Within DD-PBE0 on HSE06 geometries, a defect pair of a sulfur atom occupying an oxygen lattice site and a copper interstitial defect in monoclinic HfO2 (charge 0, spin 1/2, on the O site with 3 Hf at a mean 2.08 Å, about C1 symmetry, nucleus: Hf with 7 O at 2.08 to 2.25 Å and 1 Cu at 2.84 Å, 2.84 Å from the atom with the most spin) (remark: hardly checked against measurements for such a metal; this charge is never the stable one; the orbital term is left out, and may be large; the isotropic part lacks core polarization) is found to have an isotropic component of the ¹⁷⁷Hf hyperfine tensor of -6.45 MHz and a ¹⁷⁷Hf anisotropic hyperfine parameter b (A∥ = a + 2b) of 2.81 MHz.